First-principles data

[DFT (r2SCAN)] Ga4Rh2LaSr (Amm2, No. 38): interband ε2 (0.5 eV) = 73, interband ε2 (0.75 eV) = 45, interband ε2 (1 eV) = 30, interband ε2 (1.25 eV) = 28, interband ε2 (1.5 eV) = 22, interband ε2 (2 eV) = 13
[DFT (r2SCAN)] Zr2AuO (Cmcm): interband ε2 (0.5 eV) = 41, interband ε2 (0.75 eV) = 36, interband ε2 (1 eV) = 34, interband ε2 (1.25 eV) = 34, interband ε2 (1.5 eV) = 37, interband ε2 (2 eV) = 21
[DFT (r2SCAN)] plutonium monosilicide (PuSi) (Pnma, No. 62): interband ε2 (3 eV) = 15, interband ε2 (5 eV) = 9.4
[DFT (r2SCAN)] Zn3Ag2Hf (P4/mmm, No. 123): interband ε2 (3 eV) = 9.1, interband ε2 (5 eV) = 5.7